Computed values

monoclinic RuMoWTiO₈ (space group Pm) was studied in AM05, where its ΔEf equals -2.01 eV per atom.
trigonal ordered ZnS₀.₆₂₅Se₀.₃₇₅ (space group P3m1) (biaxially strained by +1% in the (0001) plane) was studied in PBEsol, where its lattice strain Δd/d0 of the (0001) planes equals -0.631 %.